Simulation summary

## Σ11 (332)[1-10] symmetric tilt grain boundary in diamond-cubic Si
HSE06 results
remark: from thin grains and few k-points, so it can be tenths of an eV off; may depend on the cell's size
calculated band gap: 1.20 eV
EHO − E_VBM(bulk): -0.06 eV
lowest unoccupied level with respect to the bulk conduction band bottom: 0.01 eV

## (-221) twin interface in monoclinic HfO2
HSE06 results
remark: from thin grains and few k-points, so it can be tenths of an eV off; may depend on the cell's size
calculated band gap: 5.82 eV
EHO − E_VBM(bulk): -0.11 eV
lowest unoccupied level with respect to the bulk conduction band bottom: 0.02 eV

## cerium(IV) oxide in #225, decohesion between adjacent (111) planes, fluorite-type structure, cut between atomic planes 1.57 Å apart, with O outermost on both sides
r²SCAN results
remark: on a k-mesh that may miss the band edges
calculated Eg with the two halves rigidly pulled apart by 1.05 Å: 2.02 eV
calculated Eg with the two halves rigidly pulled apart by 1.4 Å: 2.04 eV
calculated Eg with the two halves rigidly pulled apart by 1.9 Å: 2.07 eV
calculated Eg with the two halves rigidly pulled apart by 2.6 Å: 2.10 eV
calculated Eg with the two halves rigidly pulled apart by 3.6 Å: 2.11 eV

## aluminum nitride in #186, wurtzite structure, in tension along [2-1-10], other stresses relaxed
r²SCAN results
remark: on a k-mesh that may miss the band edges
calculated Eg at 0% strain in tension: 4.93 eV
calculated Eg at 1% strain in tension: 4.86 eV
calculated Eg at 2.5% strain in tension: 4.74 eV
calculated Eg at 5% strain in tension: 4.54 eV
calculated Eg at 7.5% strain in tension: 4.34 eV
calculated Eg at 10% strain in tension: 4.14 eV

## LN in #161, LiNbO3-type structure, in tension along [10-1-1], other stresses relaxed
HSE06 on r2SCAN geometries results
remark: on a coarse k-mesh that may miss the band edges
energy gap Eg at the strain of maximum r2SCAN stress: 4.71 eV

## silicon carbide in #186, decohesion between adjacent (0001) planes, 4H polytype, cut between atomic planes 1.89 Å apart, with Si outermost on one side and C on the other
r²SCAN results
remark: on a k-mesh that may miss the band edges
calculated Eg with the two halves rigidly pulled apart by 1.05 Å: 0.94 eV
calculated Eg with the two halves rigidly pulled apart by 1.4 Å: 0.65 eV
calculated Eg with the two halves rigidly pulled apart by 1.9 Å: 0.79 eV
calculated Eg with the two halves rigidly pulled apart by 2.6 Å: 0.52 eV
calculated Eg with the two halves rigidly pulled apart by 3.6 Å: 0.32 eV

## the (012) twin boundary in monoclinic ZrO2
HSE06 results
remark: from thin grains and few k-points, so it can be tenths of an eV off; the two grains' band edges are offset, which narrows the gap; a lower structure may exist; may depend on the cell's size
calculated band gap: 4.97 eV
EHO − E_VBM(bulk): -0.13 eV
lowest unoccupied level with respect to the bulk conduction band bottom: -0.01 eV

## C in Fd-3m, in biaxial tension in (100), equal strains in the plane, free along its normal
r²SCAN results
remark: on a k-mesh that may miss the band edges
calculated energy gap Eg at biaxial strain ε = 0%: 4.36 eV
calculated energy gap Eg at biaxial strain ε = 0.8%: 4.07 eV
calculated energy gap Eg at biaxial strain ε = 2%: 3.65 eV
calculated energy gap Eg at biaxial strain ε = 4%: 3.00 eV
calculated energy gap Eg at biaxial strain ε = 6%: 2.40 eV
calculated energy gap Eg at biaxial strain ε = 8%: 1.85 eV